DFT results

Within r2SCAN+rVV10, SiCH2Br2 (No. 40) is found to have a formation energy from the elements of -0.52 eV per atom.
AuICl2 (C2/m) was studied in rev-vdW-DF2, where its formation energy from the elements equals -0.31 eV per atom.
Within DFT (r2SCAN), BrK3O (No. 12) is found to have a formation energy from the elements of -1.46 eV per atom.
Within DFT (r2SCAN), kagome FeSn (P6/mmm) is found to have a formation energy from the elements of 0.07 eV per atom.
Within r2SCAN+rVV10, O3ScTi2 (No. 189) is found to have a formation energy from the elements of -2.89 eV per atom.
Within hybrid DFT (HSE06), KHgI (P4/nmm) is found to have a formation energy from the elements of -0.96 eV per atom.
Within DFT (r2SCAN), Ru3Sc7Zr10 (No. 1) is found to have a formation energy from the elements of -0.10 eV per atom.
Within DFT (r2SCAN), Tc2B2C (P63/mmc) is found to have a formation energy from the elements of -0.29 eV per atom.